First-principles data

Q: What does r²SCAN+rVV10 give for K<sub>2</sub>Al<sub>2</sub>Sb<sub>3</sub> [P2<sub>1</sub>/c]?
A: The electron density of states mass is 1.2 m_e, the effective density of conduction states at 300 K is 3.2e+19 per cm³, the distance to the next conduction band is 0.00 eV, the hole mass is 0.54 m_e, the hole density of states mass is 1.7 m_e and the effective density of valence states at 300 K is 5.4e+19 per cm³.

Q: What does DFT (r2SCAN) give for La<sub>3</sub>Mg<sub>4</sub>Pd<sub>4</sub> [Immm]?
A: The mean Bader basin volume (La) is 24.0 Å³, the mean Bader basin volume (Mg) is 8.1 Å³ and the mean Bader basin volume (Pd) is 36.8 Å³.